Calculated properties

When Ga1 Rb1 Si7 Te12 [P1, No. 1] (temperature: 300) is calculated with Boltzmann equation in r2SCAN, the average lattice thermal conductivity at 300 K from the Boltzmann transport equation with r2SCAN is 0.24 W m⁻¹ K⁻¹, the lattice thermal conductivity along the least conductive direction at 300 K (BTE, r2SCAN) is 0.21 W m⁻¹ K⁻¹, the r2SCAN Boltzmann-transport lattice thermal conductivity anisotropy (highest/lowest direction) at 300 K is 1.30, the r2SCAN Boltzmann-equation mean phonon linewidth relative to frequency at 300 K is 3.93 % and the fraction of the phonon thermal conductivity carried by interband tunneling at 300 K (r2SCAN BTE) is 33.55 %.